First-principles data

Formula & Space group & Functional & Result \\
\hline
SrNiZnAl$_2$ & I4mm, No. 107 & optB88-vdW & formation energy per atom -0.41 eV/atom \\
Zr$_3$NbC$_4$ & Cmmm, No. 65 & PBEsol+DMFT & calculated bandgap energy 0.00 eV \\